Simulation summary

formula & symmetry & functional & remark & ΔE$_{f}$ [eV/atom] \\
\hline
ordered Sb$_{2}$Se$_{0.5}$Te$_{2.5}$ & R$\bar{3}$m & r2SCAN+rVV10 & doubtful: it includes the strain energy of another functional's geometry & -0.16 \\